Simulation summary

r2SCAN run on orthorhombic RbIrTaO6 (space group Imm2), (20-1) face finished: surface energy per unit area = 0.8 J/m^2
r2SCAN run on ScGaS3 (space group Cc) finished: enthalpy of formation = -1.4 eV atom⁻¹